DFT results

YIrGa3 (Pm-3m)
functional: r2SCAN
interband ε$_{2}$ at 3 eV: 15
interband ε$_{2}$ at 5 eV: 11